Computed values

r2SCAN+rVV10 predicts that HF-exposed a-HfO$_2$ (initially 6.7 OH/nm²), HF uptake 3.3 nm⁻² (1.20 nm² cell) (remark: a rebuilt layer, which a real surface needn't reach; from a provisional projection; one patch of a glass that a learned potential made) has a pre-modification mean ICOHP of the back bonds to O that survive, at surface Hf that becomes bonded to 1 added F of -4.78 eV and a mean ICOHP of the intact Hf–O back bonds after modification, for surface Hf bonded to 1 added F of -4.94 eV.

r2SCAN+rVV10 predicts that OH-covered am-Al$_2$O$_3$ in a rearranged geometry, with 0.9 × 10¹⁴ OH/cm² replaced by Br (1.11 nm² cell) (remark: from a provisional projection; one patch of a glass that a learned potential made) has a pre-modification mean ICOHP of the back bonds to O that survive, at surface Al that becomes bonded to 1 added Br of -5.72 eV and a mean ICOHP of the intact Al–O back bonds after modification, for surface Al bonded to 1 added Br of -5.79 eV.

r2SCAN+rVV10 gives restructured a-InGaZnO$_4$ with OH groups after adsorption of 0.9 HF molecules per nm² (1.16 nm² cell) (remark: from a provisional projection; one patch of a glass that a learned potential made) a pre-modification mean ICOHP of the back bonds to O that survive, at surface Ga that becomes bonded to 1 added F of -5.90 eV and a mean ICOHP of the intact Ga–O back bonds after modification, for surface Ga bonded to 1 added F of -4.97 eV.